Simulation summary

[RPBE//rev-vdW-DF2] decomposition of SiClI2* into SiI2* and Cl* over Ni/Si-terminated NiSi(010) (lattice constants ordered b < a < c): energy barrier for the surface reaction from the adsorbed initial state = 0.38 eV
[optB88-vdW//rev-vdW-DF2] reaction Co(acac)2* → Co(CH3C(O)CHC(CH2)O)(acac)* + H* on Si-terminated CoSi2(111) precovered with 2.7 acac per nm², 1.49 nm² cell, acac: acetylacetonate (remark: the same calculation in rev-vdW-DF2 missed its lab check on clean surfaces' barriers; an adsorbed state may be short-lived; the barrier may be far too high, as the path may not begin at the reactant's lowest pose; the surface itself rearranges; the layer rearranges into a higher form than its reference, and a lower one may exist; the search may have missed a lower arrangement of the layer): energy barrier for the surface reaction from the adsorbed initial state = 1.93 eV
[r²SCAN+rVV10//rev-vdW-DF2] reaction MoHCp(CO)3* → MoH(cyclo[CCHCHCHCH])(CO)3* + H* on Mo(110) precovered with 9.1 CO per nm², 1.75 nm² surface supercell (remark: the same calculation in rev-vdW-DF2 missed its lab check on clean surfaces' barriers; the barrier may be too high, as the path starts above the reactants' lowest state; a lower path, on which other bonds change too, may exist): energy barrier for the surface reaction from the adsorbed initial state = 3.01 eV
[optB88-vdW//rev-vdW-DF2] formation of Mo(NH)(CO)4* and H* from Mo(NH2)(CO)4* on the Mo/N-terminated β-Mo2N(001) slab (remark: the same calculation in rev-vdW-DF2 missed its lab check; a ligand is bound by another atom than usual; the barrier may be far too high, as the path may not begin at the reactant's lowest pose): energy barrier for the surface reaction from the adsorbed initial state = 1.62 eV
[rev-vdW-DF2] the reaction CH3CH(CH3)CH3* → CH3CH(CH2)CH3* + H* on Al/Cu-terminated θ-CuAl2(101) (remark: this method missed its lab check): energy barrier for the surface reaction from the adsorbed initial state = 1.62 eV, apparent activation energy relative to the gas-phase reactant = 1.28 eV
[RPBE//rev-vdW-DF2] F transfer from adsorbed TiF4 to the surface, leaving adsorbed TiF3, on Si-terminated C54-TiSi2(111) already bearing 8.8 CH3 per square nanometer, 1.36 nm² surface supercell (remark: the surface itself rearranges; the layer rearranges into a higher form than its reference, and a lower one may exist; may include a further rebuilding of the surface; DFT didn't follow the whole path): energy barrier for the surface reaction from the adsorbed initial state = 2.45 eV, apparent activation energy relative to the gas-phase reactant = 2.52 eV, change in transition-state energy from the clean surface, with both energies relative to the gas = 1.85 eV
[optB88-vdW//rev-vdW-DF2] splitting of surface-bound Al(CH2CHCH2)(N(CH3)2) into surface-bound Al(CH2CHCH2) and N(CH3)2 fragments on the Al-terminated (100) face of NiAl (remark: the same calculation in rev-vdW-DF2 missed its lab check): energy barrier for the surface reaction from the adsorbed initial state = 0.76 eV
[r²SCAN+rVV10//rev-vdW-DF2] CH3CH(CH3)OH(ads) → CH3C(CH3)OH(ads) + H(ads) on Ru(0001) at a C2H5 precoverage of 4.9 nm⁻², 1.02 nm² surface supercell (remark: the same calculation in rev-vdW-DF2 missed its lab check on clean surfaces' barriers; the layer has a lower arrangement that the search missed; the search may have missed a lower arrangement of the layer): energy barrier for the surface reaction from the adsorbed initial state = 1.49 eV, apparent activation energy relative to the gas-phase reactant = 0.70 eV, change in transition-state energy from the clean surface, with both energies relative to the gas = 1.03 eV
[r²SCAN+rVV10//rev-vdW-DF2] the reaction H2O* → OH* + H* on Ir(211) precovered with 1.6 acac per nm², 1.82 nm² cell, acac: acetylacetonate (remark: the same calculation in rev-vdW-DF2 missed its lab check on clean surfaces' barriers; the layer rearranges into a lower form than its reference; the layer has a lower arrangement that the search missed; counts from the reactant's rearranged layer; the top may be too high, as its layer is in a higher form than the reactant's; the search may have missed a lower arrangement of the layer): energy barrier for the surface reaction from the adsorbed initial state = 0.80 eV
[RPBE//rev-vdW-DF2] reaction CH2C* → CH2* + C* on Al-terminated D023-ZrAl3(110): energy barrier for the surface reaction from the adsorbed initial state = 1.63 eV
[optB88-vdW//rev-vdW-DF2] reaction CO* → C* + O* on Si-terminated NbSi2(10-12) precovered with 11.7 O per nm², 1.53 nm² surface supercell (remark: the same calculation in rev-vdW-DF2 missed its lab check on clean surfaces' barriers; the surface itself rearranges; the layer rearranges into a higher form than its reference, and a lower one may exist; the layer has a lower arrangement that the search missed; may include a further rebuilding of the surface): energy barrier for the surface reaction from the adsorbed initial state = 0.32 eV
[r²SCAN+rVV10//rev-vdW-DF2] CH3CH2I(ads) → CH3CHI(ads) + H(ads) on Rh(111) at a PF3 precoverage of 3.0 nm⁻², 1.01 nm² surface supercell (remark: the same calculation in rev-vdW-DF2 missed its lab check on clean surfaces' barriers; the barrier may be too high, as the path starts above the reactants' lowest state; only an estimate, as no saddle converged; the slab's lower magnetic state isn't used; a reactant or product has no intact minimum; further bonds break past the saddle): energy barrier for the surface reaction from the adsorbed initial state = 0.76 eV